With DFT (r2SCAN), we obtain for ScMnCoB2 (space group I-4m2) a volume-normalised absorption cross-section of a small spherical particle in water over 400–700 nm of 14 μm²/μm³ and a volume-normalised absorption cross-section of a small spherical particle in water over 700–1350 nm of 4.9 μm²/μm³. Calculations on Sr2Ag4ZnGa3 (space group P-4m2) with DFT (r2SCAN) yield a volume-normalised absorption cross-section of a small spherical particle in water over 400–700 nm of 29 μm²/μm³ and a volume-normalised absorption cross-section of a small spherical particle in water over 700–1350 nm of 3.8 μm²/μm³. With DFT (r2SCAN), we obtain for ReFeP (space group Pnma) a volume-normalised absorption cross-section of a small spherical particle in water over 400–700 nm of 10 μm²/μm³ and a volume-normalised absorption cross-section of a small spherical particle in water over 700–1350 nm of 2.1 μm²/μm³. With DFT (r2SCAN), we obtain for Sc3As2 (space group Pnma) a volume-normalised absorption cross-section of a small spherical particle in water over 400–700 nm of 12 μm²/μm³ and a volume-normalised absorption cross-section of a small spherical particle in water over 700–1350 nm of 10 μm²/μm³. With DFT (r2SCAN), we obtain for Zr2CSe (space group R3m) a volume-normalised absorption cross-section of a small spherical particle in water over 400–700 nm of 14 μm²/μm³ and a volume-normalised absorption cross-section of a small spherical particle in water over 700–1350 nm of 6.0 μm²/μm³. With r2SCAN+rVV10, we obtain for La4As2PS (space group P2/m) a volume-normalised absorption cross-section of a small spherical particle in water over 400–700 nm of 9.9 μm²/μm³ and a volume-normalised absorption cross-section of a small spherical particle in water over 700–1350 nm of 8.1 μm²/μm³. With r2SCAN+rVV10, we obtain for YZrBi (space group P4/nmm) a volume-normalised absorption cross-section of a small spherical particle in water over 400–700 nm of 14 μm²/μm³ and a volume-normalised absorption cross-section of a small spherical particle in water over 700–1350 nm of 7.0 μm²/μm³. With DFT (r2SCAN), we obtain for Pd6Cu2Si (space group P4_2/mnm) a volume-normalised absorption cross-section of a small spherical particle in water over 400–700 nm of 19 μm²/μm³ and a volume-normalised absorption cross-section of a small spherical particle in water over 700–1350 nm of 4.5 μm²/μm³.